4H-barium ruthenium trioxide, V_Ba^{0} (site 2 of 2), pure-element reservoirs, 40-atom supercell by DFT-PBEsol (remark: doubtful) -> formation energy 5.71 eV
ordered Pd2Ge0.5Si0.5 (P-6), V_Si^{0} (site 1 of 2), pure-element reservoirs, 36-atom supercell by PET-OMAD-S (machine-learned potential) -> formation energy 2.78 eV
Sb2STe2 (P1), neutral Sb-on-S antisite (site 1 of 3), 30-atom cell, from the pure elements by PBE+D3(BJ) (remark: doubtful) -> formation energy 0.65 eV
Ta3Nb2VN6 (P3), neutral Nb vacancy (6-fold site), 36-atom cell, from the pure elements by revPBE (remark: doubtful: it includes the strain energy of another functional's geometry) -> formation energy 3.81 eV
Ta2LuLaO8 (C2), La_Ta^{0} (site 1 of 2), pure-element reservoirs, 24-atom supercell by DFT-PBEsol -> formation energy 4.47 eV
Pd2MnTiSb2 (R3m), Pd_Ti^{0}, pure-element reservoirs, 24-atom supercell by PET-OMat-S (machine-learned potential) -> formation energy 0.78 eV
TiMoN2 (P3m1), neutral N vacancy (site 2 of 4), 32-atom cell, from the pure elements by DFT (r2SCAN) (remark: doubtful: it includes the strain energy of another functional's geometry) -> formation energy 3.21 eV
ZnMg5S6 (Cmmm), V_S^{0} (site 2 of 4), pure-element reservoirs, 24-atom supercell by DFT (LDA) (remark: doubtful: it includes the strain energy of another functional's geometry) -> formation energy 3.83 eV
NbTi5 (P6/mmm), Nb_Ti^{0} (11-fold site), supercell size: 36 atoms, chemical potential limit: Ti-rich by DFT-PBE -> formation energy -0.11 eV
MoHfCN (P3m1), V_Mo^{0}, pure-element reservoirs, 36-atom supercell by DFT-PBE -> formation energy 3.17 eV
SrAlSi (P-6m2), neutral Al-on-Si antisite, 24-atom cell, from the pure elements by DFT-PBE (remark: doubtful: it includes the strain energy of another functional's geometry) -> formation energy 0.54 eV
In5BN6 (Cm), In_i^{0}, pure-element reservoirs, 36-atom supercell by r²SCAN+D4 -> formation energy 4.00 eV
rhombohedral tetraaluminium tricarbide, V_C^{0} (5-fold site), supercell size: 28 atoms, chemical potential limit: C-rich by r²SCAN+D4 (remark: doubtful: it includes the strain energy of another functional's geometry) -> formation energy 3.79 eV
TaNb3Se8 (P3m1), neutral Ta interstitial, 36-atom cell, from the pure elements by DFT (LDA) (remark: doubtful: it includes the strain energy of another functional's geometry) -> formation energy -1.22 eV
ordered Mg0.5Zn0.5O (R-3m), V_Zn^{0}, in-plane biaxial strain of -3%, (0001) orientation (pseudocubic {111}), 28-atom simulation cell, elemental phases as reference by RPBE (remark: doubtful: it includes the strain energy of another functional's geometry) -> formation energy 4.13 eV
beta-carborundum, H_i^{0}, supercell size: 54 atoms, chemical potential limit: C-rich by DFT-PBEsol -> formation energy 2.29 eV
zinc telluride (I-4m2), V_Zn^{0}, +1.5% biaxial (001) strain, 32-atom supercell, Zn-rich conditions by PBE+D3 (remark: doubtful: it includes the strain energy of another functional's geometry) -> formation energy 2.21 eV
NbMoN2 (P3m1), neutral O interstitial, 32-atom cell, from the pure elements by DFT-PBE -> formation energy 3.85 eV
AlScPAs (Pmn21), Al_i^{0}, pure-element reservoirs, 32-atom supercell by DFT (LDA) (remark: doubtful: it includes the strain energy of another functional's geometry) -> formation energy -0.12 eV
Zr2S3Se (P-3m1), neutral S vacancy (site 2 of 3), 36-atom cell, from the pure elements by PBE+D3(BJ) -> formation energy 3.49 eV
TaNb2N3 (R32), neutral Ta-on-Nb antisite, under -1% of biaxial strain in the (0001) plane, 24-atom cell, from the pure elements by SevenNet-l3i5+D3(BJ) (machine-learned potential) -> formation energy -0.22 eV
alpha-KHF2 (I4/mcm), neutral H interstitial, 32-atom cell, from the pure elements by BLYP (remark: doubtful: the cell's symmetry or starting geometry may have kept it from a lower structure) -> formation energy 4.18 eV
NbTa2K3O9 (P4/mmm), V_O^{0} (site 2 of 4), pure-element reservoirs, 30-atom supercell by MACE-MPA-0 (machine-learned potential) -> formation energy 4.88 eV
C15 Pd2Sr, H_i^{0}, supercell size: 24 atoms, chemical potential limit: Pd-rich by DFT-PBEsol -> formation energy -0.16 eV
InGa5N6 (R3), neutral N vacancy (site 3 of 4), 24-atom cell, from the pure elements by DFT-PBEsol -> formation energy 3.04 eV
ordered W0.5Mo0.5Se2 (P-6m2), V_Se^{0} (next to 3 W), pure-element reservoirs, 24-atom supercell by DFT-PBE (remark: doubtful: it includes the strain energy of another functional's geometry) -> formation energy 2.67 eV
TaNbN2 (Pmm2), neutral N vacancy (next to 2 Nb and 4 Ta), 32-atom cell, from the pure elements by MACE-MPA-0 (machine-learned potential) -> formation energy 3.48 eV
ordered GaP0.5As0.5 (C2), V_As^{0} (site 3 of 3), pure-element reservoirs, 36-atom supercell by DFT-PBE -> formation energy 3.11 eV
lanthanum yttriate (P3m1), V_Y^{0}, pure-element reservoirs, 30-atom supercell by DFT-PBE (remark: doubtful: it includes the strain energy of another functional's geometry) -> formation energy 13.15 eV
TiMg2GeO6 (R3), V_Mg^{0} (site 2 of 2), pure-element reservoirs, 40-atom supercell by MACE-MPA-0 (machine-learned potential) -> formation energy 7.94 eV
ordered TaAs0.5P0.5 (Imm2), V_As^{0}, pure-element reservoirs, 36-atom supercell by SevenNet-0 (machine-learned potential) -> formation energy 2.30 eV
GaTi2 (P63/mmc), V_Ti^{0} (11-fold site), supercell size: 36 atoms, chemical potential limit: Ti-rich by DFT (LDA) (remark: doubtful: it includes the strain energy of another functional's geometry) -> formation energy 2.23 eV